DFT results

TaNbSi in P3m1, (11-20)-oriented surface, 5.0-Å-thick slab
functional: PBE
workfunction: 4.14 eV

Mg2AsCl in R3m
functional: LAK
calculated band-gap energy: 0.50 eV

α-quartz beryllium fluoride in P3_121, (0001)-oriented surface, 10.4-Å-thick slab
functional: PW91
remark: doubtful: it includes the strain energy of another functional's geometry
E_surf: 0.83 J/m²

GaAl2 in C2/m, (100) surface, 14.0 Å film
functional: PET-OMAD-S (machine-learned potential)
E_surf: 0.71 J/m²